Computed values

With LDA, we obtain for TeSe<sub>5</sub> (C2) (ordered, space group C2, 17% unlike pairs) (remark: doubtful: it includes the strain energy of another functional's geometry) an energy measured from that of the C2 ordering with an unlike-pair fraction of 33% of 2.868 meV per atom.